Calculated properties

## gas-phase dissociation SiH3(OMe)⁺ → SiH2(OMe)⁺ + H
ωB97M-V//ωB97X-D3(BJ) results
remark: not checked against measurements
dissociation energy at 0 K: 0.75 eV